Computed values

LAK on r2SCAN geometries gives an O atom (bonded to 2 Ga and 1 Zn; 3.37 Å from the defect) at an O vacancy holding one H (charge +1; as H on metal; the missing O was bonded to 2 In, 1 Ga and 1 Zn; nearest metals Ga at 2.0 Å, In at 2.0 Å, In at 2.5 Å, Zn at 2.8 Å and Zn at 3.5 Å) in low-density amorphous InGaZnO$_4$ (4.75 g/cm³) (remark: such values missed their lab check; a learned potential made the glass; the sign means little, as η is near 1) a ¹⁷O NMR quadrupolar coupling parameter C_Q of 4.63 MHz.

r2SCAN-D4//ωB97X-D3(BJ) gives the gas-phase electron-impact dissociative ionization Si(SiH$_3$)Cl$_3$ + e⁻ → SiH$_3$⁺ + SiCl$_3$ + 2e⁻ (remark: not checked against measurements) a reaction threshold energy from thermochemistry at 0 K of 11.37 eV.

harmonic transition-state theory on r2SCAN+rVV10//rev-vdW-DF2 predicts that the MoSi$_2$(10$\bar{1}$1) surface reaction CH$_3$* → CH$_2$* + H* (hexagonal crystal structure, Si-terminated slab) (remark: the same calculation in rev-vdW-DF2 missed its lab check on barriers) has a lg(k$_{fwd}$/s⁻¹) at 200 °C of 3.7, a lg(k$_{fwd}$/s⁻¹) at 300 °C of 5.2, a lg(k$_{fwd}$/s⁻¹) at 400 °C of 6.3 and a log10 of the reverse rate constant in s⁻¹ at 300 °C, per site at unit coverages of 4.3.

transition-state theory on optB88-vdW//r2SCAN+rVV10 (no better than guessing on published processes) gives the initial uptake of tris(dimethylamino)silane after the inhibitor aniline (100 Pa; a full layer wherever it stays) on clean W(110) vs. a-Si$_3$N$_4$ bearing 4.3 NH$_2$/nm² and 4.3 NH/nm² (10 Pa precursor partial pressure) (remark: r2SCAN+rVV10 missed its lab check on sticking probabilities; first steps on ideal surfaces, not a film's selectivity; one patch of a glass that a learned potential made; the reference surface relaxed to a lower form; the slab has a lower form; this approach missed its lab check on selectivity; uptake on W(110) is rough) a base-10 logarithm of the uptake rate on W(110) relative to Si$_3$N$_4$ at 150 °C of 5.8, a base-10 logarithm of the uptake rate on W(110) relative to Si$_3$N$_4$ at 250 °C of 4.4 and a base-10 logarithm of the uptake rate on W(110) relative to Si$_3$N$_4$ at 350 °C of 3.5.

r²SCAN gives a Ga atom (bonded to 4 O; 2.87 Å from the defect) at an O vacancy holding two H (charge +2; as one H on metal and a hydroxyl; the missing O was bonded to 3 In; nearest metals In at 1.9 Å, In at 2.1 Å, In at 2.3 Å, In at 3.1 Å and Ga at 3.3 Å) in amorphous In-Ga-Zn-O (In:Ga:Zn = 2:1:1) (remark: not checked against measurements; a learned potential made the glass; without the cell's charged background, about 0.2 eV higher per unit of positive charge; with the core hole its sign may differ) an initial-state gallium 1s core-electron binding energy minus its mean value in the film without defects of 0.04 eV and a ΔE$_B$(Ga 1s, initial state) with respect to the same site in the defect-free cell of 0.16 eV.

HSE gives a Fe-on-Ga substitution in α-gallium mononitride (charge -1, spin 2, about Cs symmetry, nucleus: N with 3 Ga at 1.90 to 1.91 Å and 1 Fe at 2.06 Å, 2.06 Å from the atom with the most spin) a p-projected spin magnetization within the atom's PAW sphere of 0.021 electrons.

r2SCAN + a Boltzmann size-effect model predicts that AuCu3-type YIn$_3$ [Pm$\bar{3}$m] ((001)-oriented single crystal, current direction [100], completely diffuse boundary scattering at the surfaces) (remark: not checked against measurements; its bulk resistivity comes from a calculation that missed its lab check) has a 295 K resistivity of a 5 nm-thick film of 24.0 uOhm cm, a 295 K resistivity of a 10 nm-thick film of 19.0 uOhm cm and a 295 K resistivity of a 20 nm-thick film of 16.1 uOhm cm.

ωB97M-V/SMD//B3LYP-D4 predicts that the first intermediate in the aqueous cleavage of the Ti-N bond of Ti(OH)3-NHTi(OH)3 (a cluster model of the oxidised surface of a nitride of Ti) by NH2OH (by its O) (3 further explicit waters, etchant at 1 mol/L, a path on which the metal first binds the new group; at this point: with the bond whole and a new group other than water on the metal) has a Wiberg bond order between the central Ti and the leaving N of 0.47, an intrinsic atomic orbital (IAO) charge on the Ti center of 1.40 e and a leaving N atom charge (IAO) of -0.96 e.

r²SCAN predicts that interstitial N next to interstitial O in 4H-SiC [P63mc] (4H polytype, charge -1, Cs symmetry, atom: the defect's N, with 1 C and 2 Si as neighbours) has a largest eigenvalue of the on-site force-constant matrix (all other atoms held fixed) of 62.9 eV/Å², a second-largest eigenvalue of the single-atom Hessian (all other atoms frozen) of 35.0 eV/Å² and a smallest eigenvalue of the on-site force-constant matrix with all other atoms held fixed of 5.68 eV/Å².

r2SCAN-D4//ωB97X-D3(BJ) gives neutral loss of OH on electron ionization of gaseous TiCl(OH)$_3$ (products: TiCl(OH)$_2$⁺ + OH + 2 e⁻) (remark: not checked against measurements) a reaction threshold energy from thermochemistry at 0 K of 12.32 eV.

r2SCAN+rVV10 gives Er-doped monoclinic ZrO$_2$ (P21/c) with Er on 18.8% of cation sites and charge-compensating vacancies on 4.69% of O sites (fully relaxed Zr$_{26}$Er$_6$O$_{61}$ supercell, one special quasi-random structure) a lattice parameter β of the monoclinic cell of 98.5 deg and a cell volume normalised by the number of cation sites of 35.88 Å^3.

r2SCAN+rVV10 predicts that wurtzite AlN with 25% Gd on the cation sublattice (fully relaxed Al$_{36}$Gd$_{12}$N$_{48}$ supercell, one special quasi-random structure) (remark: this method missed its lab check) has a square of the thickness-mode electromechanical coupling factor k$_t$ of 8.7 %.